Calculated properties

r2SCAN run on BeGa2SnP4 (space group P-42m) finished: density = 4.03 g/cm³, cohesive energy = 3.69 eV/atom
r2SCAN+rVV10 run on hexagonal MoS₂ (0001) grown on cubic ZrO₂ (111) finished: work of separation = 0.355 J/m², shortest distance across = 3.11 Å, interface dipole = -0.0209 eV